formula	symmetry	case	functional	remark	result
AlGa₄P₃As₂	R3m	+1.5% (101̄0) biaxial strain	DFT-PBEsol	doubtful	mean high-frequency relative permittivity 11.34; orientationally averaged refractive index in the long-wavelength limit 3.368
LaPbO2Br	I4mm	-	DFT-r2SCAN	-	mean high-frequency relative permittivity 4.514; orientationally averaged refractive index in the long-wavelength limit 2.125; optical birefringence (extraordinary minus ordinary) -0.105